First-principles data

With PBEsol, we obtain for the (100) surface of Hf2Ni2Au [P4/mbm] (6.9 Å film) a density of states within about 0.2 eV of the Fermi level of 0.665 states/eV per atom.